Computed values

Crystal  Symmetry  Functional  Result
Y3Ti3Rh9Si2  P-62m, hexagonal  DFT (r2SCAN)  states at the Fermi level per eV per atom of its element (Y 4d) 0.21; states at the Fermi level per eV per atom of its element (Ti 3d) 0.34; states at the Fermi level per eV per atom of its element (Rh 4d) 0.25; states at the Fermi level per eV per atom of its element (Si 3p) 0.17
BaHfBi2  R-3m  r2SCAN+rVV10  states at the Fermi level per eV per atom of its element (Ba 5d) 0.18; states at the Fermi level per eV per atom of its element (Hf 5d) 0.27; states at the Fermi level per eV per atom of its element (Bi 6s) 0.001; states at the Fermi level per eV per atom of its element (Bi 6p) 0.12
La3YCo  C2/m, monoclinic  DFT (r2SCAN)  states at the Fermi level per eV per atom of its element (La 5d) 0.96; states at the Fermi level per eV per atom of its element (La 4f) 0.11; states at the Fermi level per eV per atom of its element (Y 4d) 0.81; states at the Fermi level per eV per atom of its element (Co 3d) 0.40
La2SbTe  P4/mmm, tetragonal  r2SCAN+rVV10  states at the Fermi level per eV per atom of its element (La 5d) 0.59; states at the Fermi level per eV per atom of its element (La 4f) 0.12; states at the Fermi level per eV per atom of its element (Sb 5s) 0.002; states at the Fermi level per eV per atom of its element (Sb 5p) 0.087; states at the Fermi level per eV per atom of its element (Te 5s) 0.002; states at the Fermi level per eV per atom of its element (Te 5p) 0.052
Ba8In3  Pm-3m, cubic  DFT (r2SCAN)  states at the Fermi level per eV per atom of its element (Ba 5d) 0.41; states at the Fermi level per eV per atom of its element (In 5s) 0.038; states at the Fermi level per eV per atom of its element (In 5p) 0.93
La3RhGa  C2/m, monoclinic  DFT (r2SCAN)  states at the Fermi level per eV per atom of its element (La 5d) 0.78; states at the Fermi level per eV per atom of its element (La 4f) 0.084; states at the Fermi level per eV per atom of its element (Rh 4d) 0.22; states at the Fermi level per eV per atom of its element (Ga 4s) 0.025; states at the Fermi level per eV per atom of its element (Ga 4p) 0.57
La8Ir4Au  R-3m, rhombohedral  DFT (r2SCAN)  states at the Fermi level per eV per atom of its element (La 5d) 0.91; states at the Fermi level per eV per atom of its element (La 4f) 0.075; states at the Fermi level per eV per atom of its element (Ir 5d) 0.10; states at the Fermi level per eV per atom of its element (Au 5d) 0.046
SrNi2Ir  R-3m, rhombohedral  DFT (r2SCAN)  states at the Fermi level per eV per atom of its element (Sr 4d) 0.11; states at the Fermi level per eV per atom of its element (Ni 3d) 1.42; states at the Fermi level per eV per atom of its element (Ir 5d) 1.88
Ac3MnRe2N8  P-3m1, trigonal  DFT (r2SCAN)  states at the Fermi level per eV per atom of its element (Mn 3d) 0.44; states at the Fermi level per eV per atom of its element (Ac 6d) 0.11; states at the Fermi level per eV per atom of its element (Ac 5f) 0.041; states at the Fermi level per eV per atom of its element (Re 5d) 0.41; states at the Fermi level per eV per atom of its element (N 2p) 0.063
MnPd6Ga5  Cmmm  DFT (r2SCAN)  states at the Fermi level per eV per atom of its element (Mn 3d) 0.27; states at the Fermi level per eV per atom of its element (Pd 4d) 0.23; states at the Fermi level per eV per atom of its element (Ga 4s) 0.095; states at the Fermi level per eV per atom of its element (Ga 4p) 0.31
Pt2Zn3Ge2  P63/mmc, hexagonal  DFT (r2SCAN)  states at the Fermi level per eV per atom of its element (Pt 5d) 0.15; states at the Fermi level per eV per atom of its element (Zn 3d) 0.008; states at the Fermi level per eV per atom of its element (Ge 4s) 0.045; states at the Fermi level per eV per atom of its element (Ge 4p) 0.32
La2Au4InSi3  P-4m2, tetragonal  DFT (r2SCAN)  states at the Fermi level per eV per atom of its element (La 5d) 0.52; states at the Fermi level per eV per atom of its element (La 4f) 0.096; states at the Fermi level per eV per atom of its element (Au 5d) 0.095; states at the Fermi level per eV per atom of its element (In 5s) 0.063; states at the Fermi level per eV per atom of its element (In 5p) 0.27; states at the Fermi level per eV per atom of its element (Si 3p) 0.31
CoPd2Te6  C2/m, monoclinic  r2SCAN+rVV10  states at the Fermi level per eV per atom of its element (Co 3d) 0.41; states at the Fermi level per eV per atom of its element (Pd 4d) 0.19; states at the Fermi level per eV per atom of its element (Te 5s) 0.021; states at the Fermi level per eV per atom of its element (Te 5p) 0.33
Sr3Rh6Bi5  Pmmn, orthorhombic  DFT (r2SCAN)  states at the Fermi level per eV per atom of its element (Sr 4d) 0.33; states at the Fermi level per eV per atom of its element (Rh 4d) 0.83; states at the Fermi level per eV per atom of its element (Bi 6s) 0.027; states at the Fermi level per eV per atom of its element (Bi 6p) 0.45
Hf8Co3Cu  C222, orthorhombic  DFT (r2SCAN)  states at the Fermi level per eV per atom of its element (Hf 5d) 0.78; states at the Fermi level per eV per atom of its element (Co 3d) 0.60; states at the Fermi level per eV per atom of its element (Cu 3d) 0.13
Pd2TaIn  P4/mmm, tetragonal  DFT (r2SCAN)  states at the Fermi level per eV per atom of its element (Pd 4d) 0.31; states at the Fermi level per eV per atom of its element (Ta 5d) 1.18; states at the Fermi level per eV per atom of its element (In 5s) 0.070; states at the Fermi level per eV per atom of its element (In 5p) 0.39